Simulation summary

Crystal	Space group	Theory	Result
triclinic SnZrSiGeO$_{7}$	P1	DFT-HSE06	calculated density 4.798 g/cm^3; mean NN distance 1.765 angstrom; unit-cell parameter a 4.758 angstrom; b-axis length 5.634 angstrom; length of lattice vector c 5.679 angstrom; average distance from the Zr site to its 6 nearest neighbors 2.108 angstrom
Pb4GeSn3	P-43m	BLYP	lowest optical phonon frequency at Γ (imaginary shown as negative) 22.90 1/cm
Ag2Sb2SeS5	Cm	mBEEF	calculated band gap 0.19 eV
trigonal C$_{2}$V$_{3}$Mo	P$\bar{3}$m1	PET-OMat-S (machine-learned potential)	elastic-constant Debye temperature T$_{D}$ 564.1 K